Simulation summary

Task: estimate the DFT (r2SCAN) result for MgRh₅Ga₄ intermetallic [No. 123].
Answer: Re(ε) at 633 nm 3.3 and Im(ε) at 633 nm 17

Q: What does DFT (r2SCAN) give for HfTiNbPt intermetallic [No. 99]?
A: The Re(ε) at 633 nm is -8.8 and the Im(ε) at 633 nm is 25.

Q: What does DFT (r2SCAN) give for MgPd₅Al₆ intermetallic [No. 65]?
A: The Re(ε) at 633 nm is -0.77 and the Im(ε) at 633 nm is 12.

Task: estimate the DFT (r2SCAN) result for Cr6GaSi [Pm-3].
Answer: Re(ε) at 633 nm 4.8 and Im(ε) at 633 nm 28

Task: estimate the DFT (r2SCAN) result for MoGaGe [Fdd2].
Answer: Re(ε) at 633 nm 12 and Im(ε) at 633 nm 23

Q: What does DFT (r2SCAN) give for Ca3LaIn4 [P4/mmm]?
A: The Re(ε) at 633 nm is -9.2 and the Im(ε) at 633 nm is 18.

Task: estimate the DFT (r2SCAN) result for Ca₂YZn₂ intermetallic [No. 127].
Answer: Re(ε) at 633 nm -11 and Im(ε) at 633 nm 15

Q: What does DFT (r2SCAN) give for CoTeSe₂ [No. 12]?
A: The Re(ε) at 633 nm is 4.0 and the Im(ε) at 633 nm is 18.

Task: estimate the DFT (r2SCAN) result for L10 MnIr.
Answer: Re(ε) at 633 nm 16 and Im(ε) at 633 nm 44

Task: estimate the DFT (r2SCAN) result for nickel platinum gallium silicide (Ni₅Pt₂GaSi₂) [No. 127].
Answer: Re(ε) at 633 nm -4.4 and Im(ε) at 633 nm 23

Task: estimate the DFT (r2SCAN) result for YRhAl intermetallic [No. 62].
Answer: Re(ε) at 633 nm 0.17 and Im(ε) at 633 nm 14

Task: estimate the DFT (r2SCAN) result for palladium indium sulfide (Pd₅InS) [No. 123].
Answer: Re(ε) at 633 nm -6.3 and Im(ε) at 633 nm 20

Q: What does DFT (r2SCAN) give for lanthanum osmium aluminum boride (LaOs₂Al₂B) [No. 123]?
A: The Re(ε) at 633 nm is 3.7 and the Im(ε) at 633 nm is 13.

Task: estimate the DFT (r2SCAN) result for ScRuSb [Pnma].
Answer: Re(ε) at 633 nm 9.7 and Im(ε) at 633 nm 21

Q: What does DFT (r2SCAN) give for scandium nickel ruthenium silicide (ScNiRuSi₂) [No. 119]?
A: The Re(ε) at 633 nm is -5.9 and the Im(ε) at 633 nm is 18.

Q: What does DFT (r2SCAN) give for Ca2NiCuSn4 [Amm2]?
A: The Re(ε) at 633 nm is 2.7 and the Im(ε) at 633 nm is 15.